First-principles data

We ran r²SCAN on a (010)-oriented ZrTiPt2Si2 surface [Pmc21] (22.3 Å film) and found that its density of states within about 0.2 eV of the Fermi energy is 0.431 states/eV per atom.

When a (110)-oriented Ni5Ge surface [Cmme] (8.1 Å film) is calculated with r²SCAN, the average nearest-neighbor distance ⟨dNN⟩ is 2.445 Å, the slab thickness between the outermost nuclei is 6.204 Å and the minimum interatomic distance is 2.422 Å.

When Ga2AlPAs2 [Cm] is calculated with GW (G0W0@r2SCAN), the computed largest energy gap near the Fermi level is 1.871 eV and the computed electronic gap between occupied and empty levels is 1.871 eV.

We ran rVV10 on a neutral v_{Te} center in V3Te2 [I4/mmm] (25-atom cell) and found that its density of states within about 0.4 eV of the Fermi energy is 0.832 states/eV per atom.

We ran GGA-PBEsol on Ta substituting for Mo in MgScMoO4 [Imma] (25% Ta) and found that its density of states within about 0.4 eV of the Fermi energy is 0.358 states/eV per atom.

When TaAuAl [P4/nmm] is calculated with r²SCAN, the density of states within about 0.2 eV of the Fermi energy is 0.440 states/eV per atom.

We ran HISS on a (10-10)-oriented YNb2B6 surface [P6/mmm] (9.4 Å film) and found that its computed Eg is 0.00 eV.

When a (010)-oriented PtSn2 surface [P21/c] (9.9 Å film) is calculated with HSE (remark: doubtful: it includes the strain energy of another functional's geometry), the surface energy σ is 0.87 J/m².

We ran GGA-PBEsol on CsTaSBr4 [C2] and found that its minimum interatomic distance is 2.174 Å.

We ran r2SCAN+SOC on a Ta_{Nb} center in TiNbV4 [F-43m] (1 in 4) and found that its density of states within about 0.4 eV of the Fermi energy is 1.667 states/eV per atom.

When a neutral V_{Se} center (site 1 of 3) in SnGe4Se3Te2 [Cm] (30-atom cell) is calculated with AM05, the computed largest energy gap near the Fermi level is 0.208 eV and the computed electronic gap between occupied and empty levels is 0.000 eV.

We ran HSE on a neutral V_{Re} center in cubic double perovskite Ba2ZnReO6 (40-atom cell) and found that its computed largest energy gap near the Fermi level is 0.968 eV, its computed electronic gap between occupied and empty levels is 0.000 eV, its total spin magnetic moment of the cell is 3 μB and its maximum spin magnetic moment on a single atom is 0.282 μB.

When a (110)-oriented Sr4Mg3Zn2 surface [C2/m] (8.5 Å film) is calculated with r²SCAN, the computed Eg is 0.00 eV.

When a (110)-oriented Pt5Ag surface [P4/mmm] (7.8 Å film) is calculated with GGA-PBEsol, the WF is 5.54 eV.

When TaAsSe [Immm] is calculated with PET-OMat-S (machine-learned potential), the volume is 19.0 A^3/atom.

We ran r²SCAN on Ba2Au5Ag5 [Pmmm] and found that its a is 4.575 Å, its lattice constant b is 5.760 Å and its unit-cell edge length c is 10.22 Å.